{"compound": "Pm2PrRb3Te6", "space_group": "C2/m, No. 12", "method": "r²SCAN+rVV10", "nearest neighbours (Pm–Te) [Å]": 3.17, "nearest neighbours (Pr–Te) [Å]": 3.21, "nearest neighbours (Rb–Te) [Å]": 3.61}